The Ge 3d5/2 XPS peak of Zn2Ge3O8 (space group P4332) was studied in HSE06 hybrid DFT, where its binding energy from the valence band top equals 28.17 eV. The Ge 3d5/2 XPS peak of Ge3SiO8 (space group P3221) was studied in HSE06 hybrid DFT, where its binding energy from the valence band top equals 28.27 eV. The S 2p3/2 XPS peak of ottemannite Sn2S3 was studied in HSE06 hybrid DFT, where its binding energy from the valence band top equals 160.70 eV. Within HSE06 hybrid DFT, the Ge 3d5/2 XPS peak of Al2Ge2O7 (space group C2/c) is found to have a binding energy from the valence band top of 28.55 eV. The P 2p3/2 core level of chalcopyrite ZnGeP2 (space group I-42d) was studied in HSE06 hybrid DFT, where its binding energy from the valence band top equals 128.27 eV. Within HSE06 hybrid DFT, the Nb 3d5/2 XPS peak of BaNb2O6 (space group Pbam) is found to have a binding energy from the valence band top of 203.21 eV. The Cu 2p3/2 XPS peak of chalcopyrite-type CuPN2 was studied in HSE06 hybrid DFT, where its binding energy from the valence band top equals 928.95 eV. Within HSE06 hybrid DFT, the Fe 2p3/2 XPS peak of lanthanum orthoferrite (LaFeO3) is found to have a binding energy from the valence band top of 707.01 eV. The Sb 3d5/2 XPS peak of Ga8SbAs7 (space group F-43m) was studied in HSE06 hybrid DFT, where its binding energy from the valence band top equals 524.58 eV. The O 1s XPS peak of Ge(SeO3)2 (space group P21/c) was studied in HSE06 hybrid DFT, where its binding energy from the valence band top equals 527.53 eV. The O 1s XPS peak of Ca3GeO (space group Pnma) (reference: IrO2, in space group 136) was studied in r2SCAN meta-GGA, where its binding energy from the valence band top equals 530.54 eV, its binding energy shift equals 0.54 eV, its initial state part of the shift equals -0.55 eV and its screening part of the shift equals 1.09 eV. Within HSE06 hybrid DFT, the Ba 3d5/2 XPS peak of BaMn2(P2O7)2 (space group P-1) is found to have a binding energy from the valence band top of 774.01 eV. The As 3d5/2 XPS peak of Ag3AsS4 (space group Pmn21) was studied in HSE06 hybrid DFT, where its binding energy from the valence band top equals 42.32 eV. The N 1s core level of ScAl3N4 (space group Cm) (reference: TiN, in space group 225) was studied in r2SCAN meta-GGA, where its binding energy from the valence band top equals 394.47 eV, its binding energy shift equals -2.70 eV, its initial state part of the shift equals -3.96 eV and its screening part of the shift equals 1.26 eV. The O 1s XPS peak of monoclinic Ag2CO3 (reference: IrO2, in space group 136) was studied in r2SCAN meta-GGA, where its binding energy from the valence band top equals 530.93 eV, its binding energy shift equals 0.93 eV, its initial state part of the shift equals -0.97 eV and its screening part of the shift equals 1.90 eV. The La 3d5/2 XPS peak of orthorhombic LaLuO3 was studied in HSE06 hybrid DFT, where its binding energy from the valence band top equals 827.14 eV. The Y 3d core level of BaY2O4 (space group Pnma) (reference: yttrium, in space group 194) was studied in r2SCAN meta-GGA, where its binding energy from the valence band top equals 154.63 eV, its binding energy shift equals -1.17 eV, its initial state part of the shift equals -3.50 eV and its screening part of the shift equals 2.33 eV. The S 2p core level of 3R β-CuSCN (space group R3m) (reference: 2H-TaS2, in space group 194) was studied in r2SCAN meta-GGA, where its binding energy from the valence band top equals 164.08 eV, its binding energy shift equals 3.27 eV, its initial state part of the shift equals 1.98 eV and its screening part of the shift equals 1.29 eV. Within r2SCAN meta-GGA, the Ba 3d XPS peak of CaAl2Si2-type BaMg2As2 (space group P-3m1) (reference: barium, in space group 229) is found to have a binding energy from the valence band top of 779.52 eV, a binding energy shift of -0.98 eV, an initial state part of the shift of -2.04 eV and a screening part of the shift of 1.06 eV. The N 1s core level of Mg3MoN4 (space group Pmn21) was studied in HSE06 hybrid DFT, where its binding energy from the valence band top equals 393.64 eV. Within HSE06 hybrid DFT, the Si 2p3/2 XPS peak of BaSiO3 (space group P212121) is found to have a binding energy from the valence band top of 98.34 eV. Within r2SCAN meta-GGA, the Se 3d core level of WMoSe4 (space group P-6m2) (reference: 2H-NbSe2, in space group 194) is found to have a binding energy from the valence band top of 54.10 eV, a binding energy shift of 1.00 eV, an initial state part of the shift of 0.64 eV and a screening part of the shift of 0.37 eV. Within r2SCAN meta-GGA, the Zn 2p core level of ZnInGaO4 (space group Cmcm) (reference: zinc, in space group 194) is found to have a binding energy from the valence band top of 1020.01 eV, a binding energy shift of -1.79 eV, an initial state part of the shift of -3.87 eV and a screening part of the shift of 2.07 eV. Within HSE06 hybrid DFT, the O 1s core level of ZrO2 (space group Pca21) is found to have a binding energy from the valence band top of 526.46 eV. The W 4f7/2 XPS peak of Ba2SrWO6 (space group R-3) was studied in HSE06 hybrid DFT, where its binding energy from the valence band top equals 32.37 eV. The S 2p core level of Au2S (space group Pn-3m) (reference: 2H-TaS2, in space group 194) was studied in r2SCAN meta-GGA, where its binding energy from the valence band top equals 162.23 eV, its binding energy shift equals 1.42 eV, its initial state part of the shift equals 0.88 eV and its screening part of the shift equals 0.54 eV. The Te 3d5/2 XPS peak of GeTe (space group Pnma) was studied in HSE06 hybrid DFT, where its binding energy from the valence band top equals 569.64 eV. The Se 3d XPS peak of tetradymite-type Sb2Te2Se (reference: 2H-NbSe2, in space group 194) was studied in r2SCAN meta-GGA, where its binding energy from the valence band top equals 53.70 eV, its binding energy shift equals 0.60 eV, its initial state part of the shift equals 0.71 eV and its screening part of the shift equals -0.10 eV. Within HSE06 hybrid DFT, the O 1s XPS peak of SnGe3O8 (space group Immm) is found to have a binding energy from the valence band top of 527.50 eV. The Lu 4d5/2 XPS peak of M'-LuTaO4 was studied in HSE06 hybrid DFT, where its binding energy from the valence band top equals 187.73 eV. Within r2SCAN meta-GGA, the O 1s core level of ZrSiO4 (space group I41/amd) (reference: IrO2, in space group 136) is found to have a binding energy from the valence band top of 528.53 eV, a binding energy shift of -1.47 eV, an initial state part of the shift of -3.67 eV and a screening part of the shift of 2.20 eV. The Ag 3d core level of Ag2GaAlO4 (space group P-3m1) (reference: silver, in space group 225) was studied in r2SCAN meta-GGA, where its binding energy from the valence band top equals 367.57 eV, its binding energy shift equals -0.73 eV, its initial state part of the shift equals -1.49 eV and its screening part of the shift equals 0.76 eV.